Calculated properties

crystal	symmetry	case	functional	remark	formation enthalpy [eV]
La2HfRh4Ge3	P-4m2	neutral Rh vacancy (site 2 of 3), 30-atom cell, from the pure elements	PET-OMat-S (machine-learned potential)	-	2.1
CoTeBr	C2/m	neutral Co-on-Te antisite, 36-atom cell, from the pure elements	PET-OMat-S (machine-learned potential)	doubtful: it includes the strain energy of another functional's geometry	2.7
Cu4ZnAl3	Pmma, orthorhombic	neutral Zn vacancy, 32-atom cell, from the pure elements	r2SCAN+D3(BJ)-ATM	-	1.0
Sc3Mn2PdGe3	Amm2, orthorhombic	neutral Ge-on-Pd antisite defect, 36-atom cell, from the pure elements	PBEsol	not the ground state	1.1
Sc3In3Ga2N8	C2/m, monoclinic	neutral Ga-on-In antisite defect (site 2 of 2), 48-atom cell, from the pure elements	PBEsol	-	-0.5
ordered Si0.5Sn0.5	Pmm2, orthorhombic	neutral interstitial O atom, 24-atom cell, Si-rich	N12	-	-3.4
Ni2Zr3Ge4	C2/m, monoclinic	neutral Zr vacancy (8-fold site), 27-atom cell, from the pure elements	r2SCAN+SOC	doubtful: it includes the strain energy of another functional's geometry	2.5
Pb3Sn2SeTe4	Cm	neutral Se-on-Sn antisite (site 2 of 2), 30-atom cell, from the pure elements	r²SCAN	-	1.5
Ga3AlAs2Sb2	C2, monoclinic	neutral As vacancy (next to 2 Al and 2 Ga), 48-atom cell, from the pure elements	SG4	doubtful	2.7
InGa4AsSb4	R3m, rhombohedral	neutral As-on-Sb antisite defect (site 4 of 4), 30-atom cell, from the pure elements	PBEsol	-	-0.2
ZrCr6P4	P-6m2, hexagonal	neutral Zr-on-Cr antisite defect (11-fold site), 33-atom cell, from the pure elements	r²SCAN	doubtful: the cells may be in different spin or electronic states, so their differences needn't come from the stated change	-2.4
HgZn4S2Te3	R3m, rhombohedral	neutral S vacancy (site 2 of 2), 40-atom cell, from the pure elements	PBEsol	-	3.5
Pb2SnSeTe2	P3m1, trigonal	neutral Se-on-Sn antisite defect, 24-atom cell, from the pure elements	r²SCAN	-	1.9
Na2PdCl6	-	neutral Na vacancy in a sheet, 36-atom cell, from the pure elements	SevenNet-0 (machine-learned potential)	doubtful	4.1
CaPd3Au	Imma, orthorhombic	neutral Au self-interstitial, 30-atom cell, from the pure elements	PBEsol	doubtful: the cell, or its vacuum, may be too small for this result	0.7
Ta3Ru2Al	P4/mmm	neutral Ru vacancy, 24-atom cell, from the pure elements	HSE06	doubtful: it includes the strain energy of another functional's geometry	2.9
Cd5ZnS4Se2	P3m1, trigonal	neutral S vacancy (site 4 of 4), 36-atom cell, from the pure elements	vdW-DF3-opt2	doubtful: it includes the strain energy of another functional's geometry	2.6
ordered Ta0.5Nb0.5C	P31m, trigonal	neutral Nb self-interstitial, 36-atom cell, from the pure elements	r²SCAN	-	0.9
Ti3Al	I4/mmm	neutral Ti vacancy (site 1 of 2), 36-atom cell, Ti-rich	PBEsol	-	2.4
La2Ir4GaAs3	P-4m2, tetragonal	neutral Ir-on-La antisite defect, 30-atom cell, from the pure elements	r²SCAN	-	5.4
CaMg5Y4	P4/mmm	neutral Y-on-Mg antisite (site 1 of 3), 40-atom cell, from the pure elements	MS-PBEl	doubtful: it includes the strain energy of another functional's geometry	1.0
Mg2PbSnS4	P2/m, monoclinic	neutral Sn self-interstitial, 32-atom cell, from the pure elements	LDA	doubtful: it includes the strain energy of another functional's geometry	2.7
ordered GaSe0.75S0.25	C2/m, monoclinic	neutral Se-on-S antisite defect, 32-atom cell, from the pure elements	LDA	doubtful: it includes the strain energy of another functional's geometry	0.3
Au5Al	P-62m, hexagonal	neutral Al-on-Au antisite defect (next to 2 Al and 10 Au), 36-atom cell, Au-rich	PBEsol	doubtful	0.0
Ca2Sc2Sb2P	I4/mmm, tetragonal	neutral P-on-Sb antisite defect, 35-atom cell, from the pure elements	MS-PBEl	doubtful: it includes the strain energy of another functional's geometry	0.1
ScPd5Sb	P4/mmm, tetragonal	neutral Pd vacancy (12-fold site), 28-atom cell, from the pure elements	PET-MAD-S 1.6 (machine-learned potential)	-	1.9
SrPt3P	C2/m, monoclinic	neutral interstitial Ar atom, 30-atom cell, from the pure elements	TPSS	doubtful: it includes the strain energy of another functional's geometry	5.0
TiSiGe	Fdd2, orthorhombic	neutral Ti vacancy, 36-atom cell, from the pure elements	SCAN	doubtful: it includes the strain energy of another functional's geometry	3.8
Ti2Mo2SSe7	P3m1, trigonal	neutral Ti vacancy (site 1 of 2), 36-atom cell, from the pure elements	r2SCAN+D3(BJ)	doubtful: the cells may differ in a second way, such as a distortion that only some of them made, so their differences needn't come from the stated change	4.9
Ga5AlPAs5	Cm	neutral As vacancy (site 4 of 5), 36-atom cell, from the pure elements	PET-OMAD-S (machine-learned potential)	-	2.9
Ta2Nb4C3	Cm, monoclinic	neutral Nb vacancy (site 1 of 4), 27-atom cell, from the pure elements	PET-OMat-S (machine-learned potential)	-	4.1
CaZnTeO5	C2/c, monoclinic	neutral Zn-on-Te antisite defect, 32-atom cell, from the pure elements	r²SCAN	-	6.7